Simulation summary

Within r²SCAN+U, Cs2Zn3NpF12 [R-3m] is found to have a net spin moment of 0.17 Bohr magnetons per atom. La$_2$HBr$_3$ [C2/m, monoclinic] was studied in r²SCAN+rVV10, where its net spin moment equals 0.00 Bohr magnetons per atom. CuCoSiS4 [Imma] was studied in r2SCAN, where its net spin moment equals 0.00 Bohr magnetons per atom. Within r2SCAN, orthorhombic gadolinium barium copper oxide is found to have a net spin moment of 0.00 Bohr magnetons per atom. K2Mn3Cl8 [R-3m] was studied in r²SCAN+U+rVV10, where its net spin moment equals 1.15 Bohr magnetons per atom. Within r²SCAN+rVV10, FeV$_2$Se$_5$ [Cmcm, orthorhombic] is found to have a net spin moment of 0.00 Bohr magnetons per atom. Within r²SCAN+rVV10, C$_{12}$H$_{12}$AgCuN$_3$O$_7$ [P$\bar{1}$, triclinic] is found to have a net spin moment of 0.03 Bohr magnetons per atom. Within r2SCAN, K$_2$OsF$_6$ [P$\bar{3}$m1, trigonal] is found to have a net spin moment of 0.00 Bohr magnetons per atom. Mg$_2$CoPt$_9$ [P4/mmm, tetragonal] was studied in r2SCAN, where its net spin moment equals 0.00 Bohr magnetons per atom. Within r2SCAN, W$_2$RuB$_2$ [Immm, orthorhombic] is found to have a net spin moment of 0.00 Bohr magnetons per atom. Ti2ICl3 [Pmn21, no. 31] was studied in r²SCAN+U+rVV10, where its net spin moment equals 0.00 Bohr magnetons per atom. FeRhPt$_3$ [Cmcm, orthorhombic] was studied in r2SCAN, where its net spin moment equals 1.07 Bohr magnetons per atom. Within r²SCAN+U, CsInUBr$_6$ [P$\bar{3}$1c, trigonal] is found to have a net spin moment of 0.22 Bohr magnetons per atom. VCrPt$_2$ [P4/mmm, tetragonal] was studied in r2SCAN, where its net spin moment equals 0.33 Bohr magnetons per atom. Within r2SCAN, Sr2ZrIrO6 [Fm-3m] is found to have a net spin moment of 0.10 Bohr magnetons per atom. Within r2SCAN, Ca2LaSc [P4mm] is found to have a net spin moment of 0.04 Bohr magnetons per atom. VBrF [C2/m, monoclinic] was studied in r²SCAN+U+rVV10, where its net spin moment equals 0.00 Bohr magnetons per atom. Within r²SCAN+rVV10, BaSrAuAl [R3m, rhombohedral] is found to have a net spin moment of 0.14 Bohr magnetons per atom. MnIn2Br6Cl2 [C2/m] was studied in r²SCAN+U+rVV10, where its net spin moment equals 0.00 Bohr magnetons per atom. Within r²SCAN+U+rVV10, Ni$_5$CoBr$_{12}$ [C2/m, monoclinic] is found to have a net spin moment of 0.06 Bohr magnetons per atom. Within r²SCAN+rVV10, Li$_3$Sc$_2$PuTe$_6$ [C2/m, monoclinic] is found to have a net spin moment of 0.00 Bohr magnetons per atom. Rb2TcI4Cl2 [C2/m] was studied in r²SCAN+rVV10, where its net spin moment equals 0.00 Bohr magnetons per atom. BaRu$_3$O$_9$ [P2$_1$/m, monoclinic] was studied in r2SCAN, where its net spin moment equals 0.00 Bohr magnetons per atom. Within r2SCAN, La12Co6Au [Im-3] is found to have a net spin moment of 0.04 Bohr magnetons per atom. Within r2SCAN, SrLaGe2 [Pmc21] is found to have a net spin moment of 0.18 Bohr magnetons per atom. Within r²SCAN+U, InPuSn$_2$Br$_8$ [P$\bar{1}$, triclinic] is found to have a net spin moment of 0.42 Bohr magnetons per atom. Within r²SCAN+U+rVV10, CsCdCo$_2$Br$_8$ [R$\bar{3}$, rhombohedral] is found to have a net spin moment of 0.00 Bohr magnetons per atom. Within r2SCAN, Zr$_3$FeC [Cmcm, orthorhombic] is found to have a net spin moment of 0.00 Bohr magnetons per atom. Within r2SCAN, Zr2Co3Ga4 [Fmmm] is found to have a net spin moment of 0.00 Bohr magnetons per atom. Within r2SCAN, Ca$_2$MnRh$_4$As$_3$ [P$\bar{4}$m2, tetragonal] is found to have a net spin moment of 0.00 Bohr magnetons per atom. Rb$_6$AgF$_{12}$ [R$\bar{3}$, rhombohedral] was studied in r2SCAN, where its net spin moment equals 0.05 Bohr magnetons per atom. TiCu$_5$In$_2$ [P4/mmm, tetragonal] was studied in r2SCAN, where its net spin moment equals 0.00 Bohr magnetons per atom.